| Formula | Space group | System | Method | Calculated energy band gap [eV] |
|---|---|---|---|---|
| MnCo2Al2Ga2 | P4mm, tetragonal | superlattice with 1/1 periodicity | LDA | 0.00 |